Calculated properties

Crystal, Space group, Case, Theory, Remark, on-site force constant of V along the softest direction [eV/Å²], Intermediate principal on-site spring constant k_mid of vanadium [eV/Å²], Maximum principal value of the onsite force-constant tensor Φii of the vanadium atom [eV/Å²]
β-silicon nitride, P6₃/m, "vanadium substituting for Si, charge state -1, 2 unpaired electrons", hybrid DFT (HSE06), its small supercell probably lowers the symmetry, 18.9, 27.7, 28.6